Computed values

formula & case & functional & remark & result \\
\hline
clean w-ZnO(10$\bar{1}$0) & etch step *OH + *OH → *O + H2O(g) (H2O forming from OH and a neighbouring OH; once the site has reacted with 2 HCl), cell area 1.34 nm² & transition-state theory on ωB97M-V//r²SCAN+rVV10 & not checked against measurements; the initial surface may have a lower form; the products lie above the transition state & log10 of the barrier-crossing rate constant in s⁻¹ at 25 °C -20.1; log10 of the barrier-crossing rate constant in s⁻¹ at 250 °C -5.8; log10 of the barrier-crossing rate constant in s⁻¹ at 600 °C 1.9 \\
low-density amorphous InGaZnO$_4$ (4.75 g/cm³) & O atom (bonded to 1 In and 2 Ga; 3.25 Å from the defect) at interstitial H (charge +1; as a hydroxyl; nearest metals Ga at 2.5 Å, Ga at 2.7 Å, In at 2.8 Å, Ga at 3.3 Å and Ga at 3.9 Å) & DFT-r2SCAN & not checked against measurements; a learned potential made the glass; includes a lasting rearrangement of the glass; without the cell's charged background, about 0.2 eV higher per unit of positive charge; with the core hole its sign may differ & initial-state O 1s core-level shift (CLS) from the mean O binding energy in the defect-free film 0.22 eV; initial-state ΔBE(O 1s) vs. the same atom without the defect -0.20 eV \\
hcp Ru(0001) / ~10 Å melt-quenched W$_5$Si$_3$ / hcp Ru(0001) junction & 3-sample average of small cells, stacking order bottom to top, parallel close-packed rows & r²SCAN + Landauer transport & this method missed its lab check on sharp joins of pure metals; a learned potential made the glass & AR 2.63 fΩ m² \\
EtCp* + O* → cyclo[C(CHCH$_3$)CHCHCHCH]* + OH* on Rh(211) & - & harmonic transition-state theory on RPBE//rev-vdW-DF2 & - & log10 of the forward rate constant in site⁻¹ s⁻¹ at 200 °C and unit coverages -1.0; log10 of the forward rate constant in site⁻¹ s⁻¹ at 300 °C and unit coverages 1.3; log10 of the forward rate constant in site⁻¹ s⁻¹ at 400 °C and unit coverages 3.0; base-10 logarithm of the per-site reverse rate constant in s⁻¹ at 300 °C and unit coverages -0.2 \\
Mo((CH3)3CN)2(N(CH3)2)2 adsorbed on Mo(110) precovered with 2.3 (CH3)3CN per nm² & A = 1.75 nm² & RPBE//rev-vdW-DF2 & the same calculation in rev-vdW-DF2 missed its lab check on clean surfaces & adsorption energy, with more negative values meaning stronger binding 4.09 eV; change in adsorption energy relative to the clean surface (positive = weaker binding) 4.53 eV \\
pristine Ru(0001) & reaction MeSH → CH3S* + H* (MeSH = methanethiol), A = 1.01 nm², P = 10 Pa & transition-state theory on r²SCAN+rVV10 & this method missed its lab check on sticking probabilities; with estimated vibrations & log10 of the forward prefactor in s⁻¹ at 250 °C, with the adsorbed state as the initial state 12.5; base-10 logarithm of the unimolecular rate constant from the adsorbed state in s⁻¹ at 250 °C 11.3 \\
polar Pca2₁ phase of Hf$_{0.5}$Zr$_{0.5}$O$_2$ with 12.5 cat.% Sc and compensating vacancies on 3.12% of O sites & (001) thin film under +2% biaxial strain, one quasirandom Hf$_{14}$Zr$_{14}$Sc$_4$O$_{62}$ supercell & r²SCAN+rVV10 & not checked against measurements & a-axis length 5.320 Å; cell parameter b 5.145 Å; c-axis lattice constant 5.028 Å \\
Co(tmeda)Cl$_2$ + AlH$_2$ → Co(tmeda)Cl + AlH$_2$Cl with each species adsorbed on Al/Co-terminated CoAl(110) & tmeda: tetramethylethylenediamine & harmonic transition-state theory on RPBE//rev-vdW-DF2 & may include the slab's own magnetism; only an estimate, as no saddle converged; further bonds break past the saddle & log10 of the forward rate constant in site⁻¹ s⁻¹ at 200 °C and unit coverages 4.8; log10 of the forward rate constant in site⁻¹ s⁻¹ at 300 °C and unit coverages 6.2; log10 of the forward rate constant in site⁻¹ s⁻¹ at 400 °C and unit coverages 7.2; base-10 logarithm of the per-site reverse rate constant in s⁻¹ at 300 °C and unit coverages -8.3 \\
[Ga(CH$_4$N$_2$O)(H$_2$O)$_5$]³⁺ complex in water & octahedral, singlet, ligand bound by 1 carbonyl O; ligand, in any protonation state: urea & ωB97M-V/SMD//B3LYP-D4 with no outer waters & - & intrinsic atomic orbital partial charge on gallium 1.41 e; intrinsic atomic orbital charge on the urea ligand 0.32 e; mean IAO partial charge on the H₂O ligands 0.25 e; IAO partial charge of the most positively charged hydrogen atom 0.458 e \\
perovskite superlattice with SrTiO$_3$ and SrHfO$_3$ layered parallel to the (111) plane & (m, n) = (3, 1) cation planes, stress σ = 0, SG P$\bar{1}$, pc axes a ≤ b ≤ c & DFT-PBEsol & not checked against measurements & unit-cell dimension a 3.922 Å; unit-cell edge length b 3.928 Å; c lattice parameter 3.962 Å; V$_f$.u. 61.05 Å^3; mean interoctahedral B–X–B bond angle 167.2 °; max. cell-angle deviation from 90° 0.2 ° \\
m-hafnia & H in an interstitial position neighboring a C dopant on an O site, charge +3, on the O site with 3 Hf at 2.04 to 2.14 Å, atom: C with 1 H at 1.08 Å, 2 O at 1.44 to 1.46 Å and 3 Hf at 2.35 to 2.71 Å, part of the defect & DFT-r2SCAN & - & ground-state Bader charge of C 0.47 e \\
gaseous CS2 & name: carbon disulfide & binary-encounter-Bethe (BEB) theory on Hartree-Fock orbitals with an ωB97M-V threshold & not checked against measurements & incident electron energy at maximum ionization cross section 64 eV \\
beta-silicon nitride & O dopant on a N site, 3-fold Si-coordinated N site, mean distance 1.73 Å, total magnetic moment 0 μB for q = +1 and 1 μB for q = 0 & r²SCAN + one-dimensional multiphonon theory with HSE06 coupling & one charge is never the lowest (negative U); one vibration describes it poorly; such values missed their lab check badly, and real capture can be far faster & hole-capture cross section of the 0 charge state at 300 K, direct multiphonon process 8.5e-19 cm² \\
gaseous Ni(CO)3(SMe2) & name: tricarbonyl(dimethyl sulfide)nickel & binary-encounter-Bethe (BEB) theory on Hartree-Fock orbitals with an ωB97M-V threshold & not checked against measurements; its ionization threshold is unsure; Hartree-Fock's electronic state may differ from DFT's & σ$_{ion}$ (total, electron impact, 50 eV) 16.2 Å²; σ$_{ion}$ (total, electron impact, 70 eV) 18.3 Å²; σ$_{ion}$ (total, electron impact, 100 eV) 18.9 Å²; σ$_{ion}$ (total, electron impact, 200 eV) 16.6 Å²; σ$_{ion}$ (total, electron impact, 500 eV) 10.6 Å²; σ$_{ion}$ (total, electron impact, 1000 eV) 6.70 Å² \\
CrB-type scandium monosilicide & (001) surface orientation, [100] transport direction, no grain boundaries, purely diffuse surface scattering & r²SCAN + a Boltzmann size-effect model & not checked against measurements; its bulk resistivity comes from a calculation that missed its lab check & resistivity of a 5 nm wide square wire at 295 K 153 μΩ-cm; resistivity of a 10 nm wide square wire at 295 K 99.3 μΩ-cm; resistivity of a 20 nm wide square wire at 295 K 72.4 μΩ-cm \\
CH2CO adsorbed on Pt(111) & - & rev-vdW-DF2 & - & ΔE$_{ZPE}$ upon adsorption 0.09 eV; net Bader charge of the adsorbate 0.01 e; ΔΦ (after minus before adsorption) at one adsorbate per 1.29 nm² -0.11 eV; highest harmonic wavenumber of the adsorbate 3013 cm-1 \\